Calculated properties

Crystal; Space group; System; Functional; Remark; Result
NbAu2 intermetallic; #191; at 12 GPa; DFT (PBEsol); -; "average DOS within approximately ±0.2 eV of the Fermi level 0.296 states/eV per atom; average electron speed at the Fermi level 6.625 10⁵ m/s"
AlTaO4 (aluminum tantalum oxide); #216; on the lattice of AlVO4; HSE06 hybrid DFT; -; computed bandgap energy 6.56 eV
RbInBr6 (rubidium indium bromide); #1; -; r2SCAN meta-GGA; -; heat of formation -1.16 eV/atom
Sc3In4Si2 (scandium indium silicide); #189; -; DFT (PBEsol); without LO-TO splitting; highest Γ-point phonon frequency 288 1/cm
CsKMgSe2 (cesium potassium magnesium selenide); #119; -; DFT (PBEsol); without LO-TO splitting; highest Γ-point phonon frequency 252 1/cm
GaTaO4 (gallium tantalum oxide); #12; -; SevenNet-l3i5+D3(BJ) (machine-learned potential); -; "polycrystalline shear modulus in the Voigt-Reuss-Hill approximation 59.90 GPa; VRH-averaged elastic modulus E 161.4 GPa; highest phonon frequency at q = 0 for the cell used in the calculation 911.4 1/cm; polycrystalline Poisson's ratio ν (Hill average) 0.347; longitudinal acoustic velocity (polycrystalline average) 6.108 km s⁻¹; aggregate shear-wave velocity V_S 2.956 km s⁻¹"
Sr6SbAs2Br3; C2/m; -; PET-OMat-S+D3(BJ) (machine-learned potential); -; "aggregate shear-wave velocity V_S 2.015 km s⁻¹; θ_D from elastic constants 206.4 K"
MgGaN (magnesium gallium nitride); #129; -; HSE06 hybrid DFT; -; average volume per atom 12.6 Å³ per atom
MoVTe4 (molybdenum vanadium telluride); #187; -4.5% uniaxial strain along [1-100]; rVV10; -; lowest Γ-point phonon frequency excluding acoustic modes (imaginary reported as negative) 20.88 1/cm
ZrIn2Ga; P4/mmm; -; PET-OMAD-S (machine-learned potential); -; lowest Γ-point phonon frequency excluding acoustic modes (imaginary reported as negative) 108.3 1/cm
Cd3 Mg2 S3 Te2; #160; -; DFT-LDA; -; average volume per atom 27.3 Å³ per atom
KBiSTe; R3m; -; GW (G0W0@r2SCAN); -; computed bandgap energy 2.25 eV